[DFT (r2SCAN)] BaCdGe (P63/mmc): density ρ = 5.83 g/cm³, cohesion energy = 2.91 eV per atom, density of states at the Fermi level = 0.09 per eV per atom